- CrY2S4 [Pca2_1, #29]: r2SCAN energy separation to the next valence band of the same spin 0.00 eV
- Ti11O14 [P-1, #2]: r2SCAN+U energy separation to the next valence band of the same spin 0.08 eV
- CrFeMg14O16 [Pmmm, #47]: r2SCAN+U energy separation to the next valence band of the same spin 1.51 eV
- Mn3SrRb4F12 [Im-3m, #229]: r2SCAN+U energy separation to the next valence band of the same spin 0.00 eV
- MnRaPoO6 [P312, #149]: r2SCAN energy separation to the next valence band of the same spin 0.02 eV
- ZrAmF6 [Cmme, #67]: r2SCAN energy separation to the next valence band of the same spin 0.00 eV
- BeGdRbTe3 [Cmcm, #63]: r2SCAN+rVV10 energy separation to the next valence band of the same spin 0.00 eV
- ferric orthophosphate [P-1, #2]: r2SCAN+U energy separation to the next valence band of the same spin 0.00 eV
- UPdTlSe3 [Cmcm, #63]: r2SCAN+rVV10 energy separation to the next valence band of the same spin 0.00 eV
- EuKCs2F6 [Fm-3m, #225]: r2SCAN energy separation to the next valence band of the same spin 0.00 eV, splitting between the highest spin-up and highest spin-down valence states 2.09 eV
- MoBiNa2F8 [P2/m, #10]: r2SCAN+U energy separation to the next valence band of the same spin 0.28 eV
- monoclinic WGd2O6: r2SCAN energy separation to the next valence band of the same spin 0.13 eV
- VAgNa4Cl8 [Cmmm, #65]: r2SCAN+U+rVV10 energy separation to the next valence band of the same spin 0.02 eV
- MnRb2Cl4F2 [I4/mmm, #139]: r2SCAN+U+rVV10 energy separation to the next valence band of the same spin 0.40 eV
- BiCeK2S4 [P2/m, #10]: r2SCAN+rVV10 energy separation to the next valence band of the same spin 1.78 eV, splitting between the highest spin-up and highest spin-down valence states 1.79 eV
- RhTl3Na2F9 [P-3m1, #164]: r2SCAN energy separation to the next valence band of the same spin 0.05 eV
- VFeLaSrO6 [P1, #1]: r2SCAN+U energy separation to the next valence band of the same spin 0.06 eV
- grattarolaite (Fe3O7P): r2SCAN+U energy separation to the next valence band of the same spin 0.10 eV
- RuCoAgF6 [P-31c, #163]: r2SCAN+U energy separation to the next valence band of the same spin 0.00 eV
- CoBiNaCl6 [P-31c, #163]: r2SCAN+U+rVV10 energy separation to the next valence band of the same spin 0.09 eV
- PdPO4·H2O [C2/c, #15]: r2SCAN energy separation to the next valence band of the same spin 0.00 eV
- VTl2Te3O12 [R-3m, #166]: r2SCAN energy separation to the next valence band of the same spin 1.66 eV
- Ba7MnFe6F34 [C2/m]: r2SCAN+U energy separation to the next valence band of the same spin 0.79 eV, splitting between the highest spin-up and highest spin-down valence states 2.05 eV
- VKBr3 [P6_3/mmc, #194]: r2SCAN+U+rVV10 energy separation to the next valence band of the same spin 0.00 eV